DFT results

Calculations on Pt_Al in 2H-aluminium nitride (charge +1, spin 1, about C3v symmetry, nucleus: Al with 4 N at 1.87 to 1.91 Å, 2.99 Å from the atom with the most spin, mean of 3 alike) with hybrid DFT (HSE06) (remark: the isotropic part lacks core polarization) yield an isotropic component of the aluminum-27 hyperfine interaction of -4.17 MHz and a ²⁷Al anisotropic hyperfine constant b (A∥ = a + 2b) of 0.41 MHz.
With r²SCAN on HSE06 geometries, we obtain for Ca on Al's site next to a vacancy of Al in α-Al2O3 (R-3c) (charge -3, spin 1/2, about C1 symmetry, nucleus: Al with 6 O at 1.79 to 1.99 Å, 1.79 Å from the atom with the most spin) (remark: the isotropic part lacks core polarization) an isotropic component of the aluminum-27 hyperfine interaction of -18.8 MHz and a ²⁷Al anisotropic hyperfine constant b (A∥ = a + 2b) of 1.30 MHz.